Calculated properties

| Formula | Space group | Method | Result | measured |
|---|---|---|---|---|
| L12 PtNi3 | Pm-3m | r2SCAN | lattice constant a 3.624 Å; density 12.95 g/cm³; mean distance to the nearest neighbour 2.562 Å; shortest distance from Pt to its first shell of neighbours 2.562 Å; longest distance from Pt to its first shell of neighbours 2.562 Å | a = 3.65 Å (L1_2) |
| titanium(III) fluoride (TiF3) | Pm-3m, #221 | MACE-MPA-0 (machine-learned potential) | longitudinal speed of sound in a polycrystal 7.105 km/s; transverse speed of sound in a polycrystal 3.539 km/s; elastic Debye temperature 474.0 K | - |